Computed values

* Hf4RhCu(110) (P4/mmm): r2SCAN+rVV10 surface energy 2.22 J/m^2
* Mg2InSbO6 (R3), neutral O vacancy: r2SCAN change in total supercell magnetisation on introducing a vacancy 0.00 Bohr magnetons
* zinc-blende ZnSe (F-43m): HSE06 calculated direct band gap 2.47 eV, calculated E_gap with SO coupling 2.33 eV [expt.: band gap 2.67 eV (zincblende), band gap 2.6 eV (0 K)]
* Ga2TeS2 (I41md): HSE06 magnetic moment 0.00 μB per atom
* Cd5Ga2Se8 (I-4m2): G0W0 with spin-orbit coupling calculated bandgap 1.94 eV
* Tb3Au2In3(10-10) (P-62m): r2SCAN ΔE_ads of undissociated CH4 at the r²SCAN level -0.10 eV
* SrHf(AsO4)2 (C2/m): r2SCAN formation energy from the elements -2.39 eV/atom
* Ag16ZnBe7Si8Te32 (I-4): HSEsol magnetic moment 0.00 μB per atom
* double perovskite Ca2NiWO6, Va_Ni[0] defect, Ni-rich: r2SCAN+U E_form 4.60 eV
* La2Si3O9 (P63/m): DD-r2SCANH with spin-orbit coupling lowest direct band-to-band transition energy minus band gap in DD-r2SCANH 0.25 eV
* Mg2CdTeSe2 (Cmc21): G0W0 with spin-orbit coupling calculated bandgap 3.28 eV
* SrCuScTe3 (Cmcm): r2SCAN shear modulus μ 19 GPa, tensile modulus 49 GPa